Calculated properties

InGa2AlAs4 (Pm); B3PW91; computed band-gap energy 1.10 eV
ordered Ge1.5Si1.5C (P3m1); DFT-LDA; computed band-gap energy 0.00 eV
wurtzite CdS, shear strain of +2.25% between the [0001] and [1-100] directions; HSE06@PBE; computed band-gap energy 2.10 eV [measured: unstrained CdS (wurtzite, P63mc): band gap 2.5 eV (bulk)]
GeZr2O6 (Immm); HSE06@PBE; computed band-gap energy 2.37 eV
TiO2(B); revPBE; computed band-gap energy 2.72 eV [measured: band gap 3.0 eV (TiO2 (B), n-type)]
HgCd3S2Se2 (P3m1), +1% biaxial strain parallel to (0001); DFT (PBE); computed band-gap energy 0.20 eV
Al4PSb3 (Cmmm); DFT (PBE); computed band-gap energy 0.00 eV
SiS2-type BeCl2; LDA (VWN); computed band-gap energy 6.12 eV
Y3Sc2In3N8 (Pm); DFT (PBE); computed band-gap energy 1.24 eV
GeSi2C3 (P63mc); HSE06@PBE; computed band-gap energy 2.64 eV
ordered InP0.5As0.5 (P-4m2); PBE+D4 (remark: doubtful: the gap is so narrow that the bands may be crossed or inverted); computed band-gap energy 0.10 eV
ordered AlP0.5As0.5 (P3m1); HSE06 hybrid DFT; computed band-gap energy 2.33 eV